DFT results

DFT-r2SCAN gives As_Te (next to 4 Cd) in trigonal Cd3HgSeTe3 (P3m1) (1 in 12) a substitutional energy of 1.47 eV.